GaNi₃Te₂, sheet, two layers, turned 180°, Te over Ga / HSE06+D3(BJ) / vacuum work function: 4.5 eV
PbSe₂Zn, sheet, two layers, turned 180°, Se over Se / mBEEF (remark: doubtful) / vacuum work function: 2.7 eV
NiTe, sheet, two layers, parallel, Te over a deeper Te / HSE06+D3(BJ) / vacuum work function: 5.0 eV
O₃SnZn, sheet, two layers, parallel, O over Zn / rev-vdW-DF2 (remark: doubtful) / vacuum work function: 5.6 eV
NbSeTe, sheet, two layers, turned 180°, Se over a hollow / rev-vdW-DF2 (remark: doubtful) / vacuum work function: 5.3 eV
CSeTa₂Te, sheet, two layers, parallel, Te over Ta / HSE06+D3(BJ) (remark: doubtful) / vacuum work function: 5.0 eV
Ni₂SnTe₂, sheet, two layers, turned 180°, Te over Ni / r2SCAN+D3(BJ) / vacuum work function: 5.0 eV
InSb2Te4, sheet / rev-vdW-DF2 / vacuum work function: 4.8 eV
S₂SnZn, sheet, two layers, parallel, S over S / r2SCAN meta-GGA (remark: doubtful) / vacuum work function: 3.3 eV
MnSeTe, sheet, two layers, parallel, Se over Te / r2SCAN+rVV10 (remark: doubtful) / vacuum work function: 4.8 eV
ClErH, sheet / MS1 (remark: doubtful) / vacuum work function: 4.0 eV
InGaSSe2, sheet, two layers, turned 180°, Se over Ga / rev-vdW-DF2 (remark: doubtful: the k-mesh, or the interpolation on it, may be too coarse) / vacuum work function: 4.4 eV